Task: estimate the r²SCAN+rVV10 result for the band of the C-C stretch of CH3 bonded to C (mixed with the rock of CH3 bonded to C; the 2nd highest in wavenumber of 3 such; 2 modes per cell) at the reacting site after the step N-H* + Mo(NtBu)2(NMe2)2 → N-Mo(NtBu)2(NMe2)* + HNMe2 on β-Si3N4(0001) with 6.0 NH2 and 6.0 NH per nm² (1.5 nm² cell) (remark: not checked against measurements; the product may have lower forms).
Answer: per-cell infrared absorption intensity for light polarized normal to the surface 0.5 km/mol